Calculated properties

LAK on r²SCAN geometries predicts that antimony-doped 3C-SiC (F-43m) with [Sb_C] = 7.6×10²⁰ cm⁻³ (1.56% of that sublattice) (periodic array of neutral dopants, at the undoped r2SCAN lattice, no spin-orbit coupling) (remark: not checked against measurements) has a number of free electrons donated by each dopant atom of 1.
HSE06 on r²SCAN geometries predicts that Si₃Ge (P-4m2) with a substitutional Te concentration of 7.5×10²⁰/cm³ (2.08% of Si lattice sites) (ordered alloy, periodic array of neutral dopants, site beside 2 Si and 2 Ge, at the undoped r2SCAN lattice, site symmetry mm2, no spin-orbit coupling) (remark: not checked against measurements; another form is close in energy, and other methods may prefer it) has a number of free electrons donated by each dopant atom of 2.